With r2SCAN meta-GGA, we obtain for the recoil ejection of N from the surface of copper (110) (clean starting surface, added nitrogen coverage 1.4 nm⁻²) (N knocked outward at 0° to the surface normal, no atom higher, 5 N-Cu bonds to the substrate, 0.72 nm² supercell at 0 K) a ⟨d(N-Cu)⟩ to the surface before the kick of 1.98 Å, a Bader partial charge on the recoil nitrogen atom before it is kicked of -1.11 e and a pre-recoil average Bader net charge of the copper atoms bonded to it of 0.21 e. With r2SCAN + Landauer transport, we obtain for the L10 TiAl(101) / 7.2 Cl atoms per nm² / L10 TiAl(101) junction (from bottom to top, no twist between close-packed directions, aligned leads) (remark: this method missed its lab check on sharp joins of pure metals; an idealized interface; may not be converged; its magnetic state is unsure; a lower structure may exist) a mean electron reflectivity (incidence from the lower TiAl) of 73.6 %, an averaged electron reflection probability from the overlying TiAl side of 71.6 % and a specific Landauer conductance (per unit area) of 0.1420 ×10¹⁵ S/m². Calculations on an H atom (neighbours Ga at 1.62 Å (which has 3 O), Ga at 1.69 Å (4 O); nearest O at 2.39 and 2.54 Å) at an O vacancy holding one H (charge +1; as H on metal; the missing O was bonded to 3 Ga; nearest metals Ga at 1.6 Å, Ga at 1.9 Å, Ga at 2.3 Å, Ga at 3.2 Å and Ga at 3.6 Å) in amorphous Ga-Zn oxide (Ga:Zn = 5:1) with r2SCAN meta-GGA (remark: such values missed their lab check, which had only other elements; a learned potential made the glass; includes a lasting rearrangement of the glass) yield a ²H quadrupole coupling constant C_Q of 0.085 MHz and a η (EFG) of 0.46. Calculations on the bound O–vacancy pair, with the vacancy on the Ti site, in TiC in No. 225 with PBEsol on rescaled r2SCAN geometries (remark: not checked against measurements; the lone vacancy reconstructs, with host C displaced off the lattice sites) yield a log₁₀(N_vac/N_host) for a trapped O fraction of 0.5 at T = 100 °C of -47.5, a log₁₀(N_vac/N_host) for a trapped O fraction of 0.5 at T = 400 °C of -26.2 and a log₁₀(N_vac/N_host) for a trapped O fraction of 0.5 at T = 800 °C of -16.3. Calculations on the conversion of SiH4* and I* into SiH3* and HI* over the silicon-terminated (10-11) facet of hexagonal MoSi2 with harmonic transition-state theory on r2SCAN+rVV10//rev-vdW-DF2 (remark: the same calculation in rev-vdW-DF2 missed its lab check on barriers; the surface itself rearranges; only an estimate, as no saddle converged) yield a 200 °C forward rate constant per site at unit coverages, log10(k/s⁻¹) of -3.9, a 300 °C forward rate constant per site at unit coverages, log10(k/s⁻¹) of -1.3, a 400 °C forward rate constant per site at unit coverages, log10(k/s⁻¹) of 0.6 and a log10 of the site-normalized backward rate constant in s⁻¹ at unit coverages, 300 °C of 5.4. Calculations on the reaction Ru(cymene)(tmm)* → Ru(tmm)* + cymene* on Ru(0001) precovered with 10.1 H per nm² (1.59 nm² cell, cymene: p-cymene, tmm: trimethylenemethane) with harmonic transition-state theory on RPBE//rev-vdW-DF2 (remark: the search may have missed a lower arrangement of the layer; DFT didn't follow the whole path; may be too fast, as any rise to the separated fragments isn't counted; the reactant is unbound in this method, so this means little) yield a log10 kf(200 °C) in s⁻¹ of 4.3, a log10 kf(300 °C) in s⁻¹ of 5.8 and a log10 kf(400 °C) in s⁻¹ of 6.9. Calculations on Cl diffusion along the Σ9 (221)[1-10] symmetric tilt grain boundary in bcc Mo with r2SCAN meta-GGA (remark: this method missed its lab check) yield a segregation energy relative to the most stable site in bulk Mo (negative = favourable) of -2.41 eV. With GGA-PBEsol, we obtain for the band of the antisymmetric C-H stretch of CH3 bonded to Si (6 modes per cell) at the reacting site before the step O-SiMe3* + AlMe3 → O-AlMe2* + SiMe4 (earlier: SiMe3(NMe2) binds at O-H and loses NMe2 as HNMe2) on α-cristobalite SiO2(101) with a single-silanol density of 4.9 nm⁻² (supercell cross-section 1.6 nm²) (remark: such values missed their lab check in r2SCAN+rVV10) an intensity-weighted centroid of the harmonic frequencies of 3036 cm-1. With HISS, we obtain for the S_O defect in ordered Hf0.5Zr0.5O2 in No. 7 (2Hf+1Zr-coordinated O site (mean 2.11 Å), net spin polarization 0 μB in the +2 charge state and 1 μB in the +1 charge state, +1 state taken in its metastable configuration) (remark: a lower electronic state was found; one charge is never the lowest (negative U); the carrier changes its orbital on the way; one vibration describes it poorly; from an extrapolated curve; such barriers missed their lab check, and real ones can be far lower) a ΔEb for electron capture, q = +2 (classical, from potential energy curves along the configuration coordinate) of 0.02 eV. Calculations on a single Ir adatom at a B-type step on Ir(111) with Sn in every other edge site with transition-state theory on r2SCAN+rVV10 (remark: this method missed its lab check on barriers; the search for paths was incomplete; the adatom is metastable, as it's lower once it enters or rearranges the surface; a saddle lies slightly off the traced path; the added element's arrangement is assumed) yield a k_hop,down per path (T = 25 °C) of 0.00033 s⁻¹ and a k_hop,down per path (T = 250 °C) of 1900 s⁻¹. With r2SCAN meta-GGA, we obtain for an O atom (bonded to 1 In, 1 Ga and 1 Zn; 3.73 Å from the defect) at interstitial H (charge -1; as H on metal; nearest metals Zn at 1.7 Å, Zn at 1.8 Å, In at 3.0 Å, Ga at 3.0 Å and In at 3.2 Å) in amorphous oxide with a metal composition of In:Ga:Zn = 2:1:2 (remark: such values missed their lab check; a learned potential made the glass; usually not the lowest form at this charge) a C_Q (e²qQ/h) of ¹⁷O of 3.77 MHz and a η (EFG) of 0.70. With HSE06 hybrid DFT, we obtain for interstitial O near the a-HfO2/a-InGaZn4O7 interface (d = 0.1 Å from interface 2 into a-HfO2, bonding: 1 O (q = +2), 2 Hf + 1 In (q = -2)) (remark: one site in one model) a net magnetic moment (spin only) in charge state 0 of 0.00 μB, a closest-neighbor bond length of the O atom, to another O, charge state 0 of 1.451 Å and an IAO charge on the oxygen atom (q = 0) of -0.44 e. With HSE06 hybrid DFT, we obtain for the Fe_i defect in α-Al2O3 (net spin moment: 3 μB for charge +1, 2 μB for charge 0) (remark: such values missed their lab check) a free-to-bound emission linewidth at 0 K (hole capture in charge state 0) of 0.77 eV. Calculations on an In atom (bonded to 6 O; to 5 O without the defect; 2.77 Å from the defect) at an O vacancy (charge +2; the missing O was bonded to 2 Ga; nearest metals Ga at 1.9 Å, Ga at 2.7 Å, Ga at 2.8 Å, In at 2.8 Å and Ga at 3.1 Å) in amorphous ternary oxide containing indium and gallium in a mole ratio of 1 to 2 with r2SCAN meta-GGA (remark: such values missed their lab check, which had only other elements; a learned potential made the glass) yield a C_Q (e²qQ/h) of ¹¹⁵In of 118 MHz and a η (EFG) of 0.75. With LAK ΔSCF on r2SCAN geometries, we obtain for an In atom (with a share of the trapped electrons; neighbours O at 2.19, 2.21, 2.24, 2.30 and 2.42 Å; nearest metal In at 2.86 Å; 2.58 Å from the defect) at an O vacancy holding one H (charge -1; as H on metal; the missing O was bonded to 3 In; nearest metals In at 1.4 Å, In at 2.2 Å, In at 2.6 Å, In at 3.6 Å and Ga at 3.8 Å) in amorphous oxide with a metal composition of In:Ga:Zn = 4:1:1 (remark: not checked against measurements; a learned potential made the glass; metals trap two of the electrons, and in HSE06 such forms are almost never as stable as charge +1; includes a lasting rearrangement of the glass; without the cell's charged background, about 0.2 eV higher per unit of positive charge) an indium 3d core-level binding energy minus its mean value in the film without defects of -0.25 eV. Calculations on the gas-phase ligand exchange Cu(iPr-amd) + SiH2Cl2 → CuH + SiHCl2N(C(CH3)(NCH(CH3)2))(CH(CH3)2) (iPr-amd: N,N'-diisopropylacetamidinate) with PW6B95-D3(BJ)//ωB97X-D3(BJ) (remark: not checked against measurements) yield a ΔrH(298 K) of -33.2 kJ/mol. Calculations on the O2 interstitial in amorphous InGaZnO4 with a low mass density of 5.24 g cm⁻³ with r2SCAN meta-GGA (remark: a learned potential made the glass; not checked against measurements; only 4 of 8 sites gave a value; it may sooner change its charge at most sites; a lower hop is often missed; one hop doesn't show how mobile it is; the sites that gave a value needn't be typical) yield a spread (1σ) over sites adjacent to voids in the lowest barrier for an elementary O2 diffusion step at charge 0 of 0.57 eV. With r2SCAN+rVV10 on r2SCAN geometries, we obtain for the recoil ejection of GeCl from the surface of Cl-passivated 2×1 Ge(100) surface with each dimer atom capped by a single Cl (θ = 25° from the outward normal, φ random over open azimuths, GeCl kicked as a whole, 3 Ge-Ge surface bonds, Ge 2.03 Å beneath the highest atom, 1.28 nm² cell, T = 0 K) (remark: the same calculation in r2SCAN missed its lab check on differences between elements' cohesive energies) an energy cost of removing a neutral GeCl group with both fragment and surface held rigid of 5.09 eV. Calculations on an O atom (bonded to 1 In and 3 Zn; 2.90 Å from the defect) at an O vacancy (charge +2; the missing O was bonded to 1 In and 2 Zn; nearest metals Zn at 2.1 Å, Zn at 2.1 Å, In at 2.5 Å, In at 3.4 Å and Zn at 3.5 Å) in amorphous ternary oxide containing indium and zinc in a mole ratio of 1 to 1 with r2SCAN meta-GGA (remark: such values missed their lab check; a learned potential made the glass) yield a C_Q (e²qQ/h) of ¹⁷O of -2.37 MHz and a η (EFG) of 0.55. Calculations on the S_O–Sn_Hf complex in baddeleyite-type HfO2 (most stable geometry for each charge state) with r2SCAN meta-GGA (remark: not checked against measurements) yield a relaxation volume of the defect with charge -2, electron chemical potential at the VBM of 18.3 Å^3, a relaxation volume of the defect with charge -2, electron chemical potential at the CBM of 16.6 Å^3, a strain derivative of the defect formation energy, dE_f/dε, for biaxial tension in the (001) plane, q = -2, EF at the VBM of -527 meV/% and a dE_f/dε (uniaxial stress ∥ [100], tensile ε > 0, q = -2, EF = E_VBM) of -162 meV/%. Calculations on the product complex of the gas-phase ligand exchange RhCl3 + Al(N(CH3)2)3 → Rh(N(CH3)2)Cl2 + Al(N(CH3)2)2Cl (multiplicity: singlet) with PBE0-D3(BJ)//ωB97X-D3(BJ) (remark: not checked against measurements; a ground state's spin is unsure) yield an enthalpy relative to the separated reactants at 298 K of -358.0 kJ/mol. Calculations on the aqueous cleavage of the Si-N bond of Si(OPO(OH)2)(OH)2-NHSiH3 (a cluster model of nitride in phosphoric acid) by HF with HCl (3 additional explicit water molecules, 1 M preassociated etchant, associative pathway) with r2SCAN-D4/SMD//B3LYP-D4 (remark: this method missed its lab check) yield a Gibbs free energy of the reactant complex relative to the separated reactants at 25 °C of -24.3 kJ/mol, a G(TS1) − G(separated reactants) for Si–F bond formation with H transfer at 25 °C of -13.5 kJ/mol, a Gibbs free energy of the intermediate (adduct) relative to the separated reactants at 25 °C of -61.8 kJ/mol, a Gibbs energy of the Si–N cleavage transition state (TS2) at 25 °C measured from the reactants at infinite separation of -42.4 kJ/mol and a Gibbs free energy change from the separated reactants to the product complex at 25 °C of -93.4 kJ/mol. Calculations on the reaction Ge2H5* + H* → GeH2* + GeH4(g) (elimination from an adsorbed fragment; the group's GeH3 leaves with the other site's H, and its Ge atom bonds to that site) at the two atoms of one dimer (Ge-Ge2H5 and Ge-H) on otherwise H-covered Si(001)-2×1 (2.36 nm² cell) with HSE06-D3(BJ)//r2SCAN+rVV10 with a ωB97M-V cluster correction (remark: not checked against measurements; other bonds change too) yield a reverse Ea, largest rise from a local minimum to a saddle along the reverse path of 1.27 eV. With LC-ωPBE-D3(BJ)/SMD//B3LYP-D4, we obtain for Mo–O bond cleavage in MoO2(OH)-OMoO2OH (a cluster model of MoO3) by H3PO4 in aqueous solution (no explicit water beyond the model, etchant concentration 1 mol·L⁻¹, initial binding of the new group at the metal) (remark: this method missed its lab check; includes the metal's uptake of water; the metal may hold too few waters; forms with a further bridge, which can be much lower, were left out) a Gibbs free energy change from the separated reactants to the product complex at 25 °C of 7.4 kJ/mol.